Calculated properties

Pd2Mg2Sc in C2/m, #12 by r2SCAN => ε″ (interband, 0.5 eV) 30, ε″ (interband, 0.75 eV) 37, ε″ (interband, 1 eV) 42, ε″ (interband, 1.25 eV) 35, ε″ (interband, 1.5 eV) 27, ε″ (interband, 2 eV) 14
Cu4NiZr in F-43m, #216 by r2SCAN => ε″ (interband, 3 eV) 17, ε″ (interband, 5 eV) 6.7
Zn4Au3PtSr2 in P-4m2, #115 by r2SCAN => ε″ (interband, 3 eV) 6.1, ε″ (interband, 5 eV) 4.4
Ba2Pd4Ge3Bi in P-4m2, #115 by r2SCAN => ε″ (interband, 0.5 eV) 53, ε″ (interband, 0.75 eV) 47, ε″ (interband, 1 eV) 34, ε″ (interband, 1.25 eV) 27, ε″ (interband, 1.5 eV) 20, ε″ (interband, 2 eV) 12
HfGa3 in Pm-3m by r2SCAN => ε″ (interband, 3 eV) 16, ε″ (interband, 5 eV) 13
Sn3PtIrRhLa3 in P-6, #174 by r2SCAN => ε″ (interband, 3 eV) 16, ε″ (interband, 5 eV) 9.7
Pb2InAuCa4 in R-3m, #166 by r2SCAN => ε″ (interband, 0.5 eV) 123, ε″ (interband, 0.75 eV) 84, ε″ (interband, 1 eV) 70, ε″ (interband, 1.25 eV) 33, ε″ (interband, 1.5 eV) 22, ε″ (interband, 2 eV) 9.7
Ga3Ca2Sr in Cmmm, #65 by r2SCAN => ε″ (interband, 0.5 eV) 17, ε″ (interband, 0.75 eV) 15, ε″ (interband, 1 eV) 15, ε″ (interband, 1.25 eV) 20, ε″ (interband, 1.5 eV) 20, ε″ (interband, 2 eV) 10
antifluorite dirhodium phosphide by r2SCAN => ε″ (interband, 0.5 eV) 18, ε″ (interband, 0.75 eV) 11, ε″ (interband, 1 eV) 12, ε″ (interband, 1.25 eV) 14, ε″ (interband, 1.5 eV) 14, ε″ (interband, 2 eV) 15
AgCu7 in Cmmm, #65 by r2SCAN => ε″ (interband, 0.5 eV) 6.4, ε″ (interband, 0.75 eV) 1.9, ε″ (interband, 1 eV) 0.84, ε″ (interband, 1.25 eV) 0.43, ε″ (interband, 1.5 eV) 0.29, ε″ (interband, 2 eV) 6.9
Zr5HfC5 in C2/m, #12 by r2SCAN => ε″ (interband, 0.5 eV) 30, ε″ (interband, 0.75 eV) 20, ε″ (interband, 1 eV) 21, ε″ (interband, 1.25 eV) 20, ε″ (interband, 1.5 eV) 22, ε″ (interband, 2 eV) 17
Rh6SnSb in Fm-3m by r2SCAN => ε″ (interband, 0.5 eV) 45, ε″ (interband, 0.75 eV) 30, ε″ (interband, 1 eV) 36, ε″ (interband, 1.25 eV) 41, ε″ (interband, 1.5 eV) 49, ε″ (interband, 2 eV) 34
Pt4Ca2GeAs3 in P-4m2, #115 by r2SCAN => ε″ (interband, 3 eV) 8.1, ε″ (interband, 5 eV) 6.7
AuCu2Pt3 in Fddd, #70 by r2SCAN => ε″ (interband, 3 eV) 12, ε″ (interband, 5 eV) 5.0
Al9Hf2Li in P4/mmm, #123 by r2SCAN => ε″ (interband, 3 eV) 20, ε″ (interband, 5 eV) 8.2
AlCuBa in Pnma, #62 by r2SCAN => ε″ (interband, 3 eV) 13, ε″ (interband, 5 eV) 5.1
Cu2YGe in Cmcm, #63 by r2SCAN => ε″ (interband, 3 eV) 14, ε″ (interband, 5 eV) 7.7
AuPtMgSc in F-43m, #216 by r2SCAN => ε″ (interband, 3 eV) 6.2, ε″ (interband, 5 eV) 6.3
CdTi2C MAX phase by r2SCAN => ε″ (interband, 3 eV) 13, ε″ (interband, 5 eV) 9.4
W6Nb5Ta in Immm, #71 by r2SCAN => ε″ (interband, 3 eV) 20, ε″ (interband, 5 eV) 24
Ag2PdBa2 in C2/m, #12 by r2SCAN => ε″ (interband, 3 eV) 7.4, ε″ (interband, 5 eV) 3.1
InPt2Mg in P4/mmm, #123 by r2SCAN => ε″ (interband, 0.5 eV) 26, ε″ (interband, 0.75 eV) 17, ε″ (interband, 1 eV) 13, ε″ (interband, 1.25 eV) 13, ε″ (interband, 1.5 eV) 12, ε″ (interband, 2 eV) 13
RhNa2P2 in P4/mbm, #127 by r2SCAN => ε″ (interband, 0.5 eV) 4.3, ε″ (interband, 0.75 eV) 6.0, ε″ (interband, 1 eV) 0.32, ε″ (interband, 1.25 eV) 2.4, ε″ (interband, 1.5 eV) 6.0, ε″ (interband, 2 eV) 4.7
AgCu2La in R-3m, #166 by r2SCAN => ε″ (interband, 0.5 eV) 42, ε″ (interband, 0.75 eV) 46, ε″ (interband, 1 eV) 40, ε″ (interband, 1.25 eV) 25, ε″ (interband, 1.5 eV) 17, ε″ (interband, 2 eV) 11